r2SCAN+rVV10 predicts that the point defect Vac_S^0 (site 1 of 6) in Ge3Bi2S6 (space group R3m) (33-atom cell) has a mean outward shift of the defect site's first shell of neighbours of 0.094 Å and a largest shift of a host atom of 0.670 Å.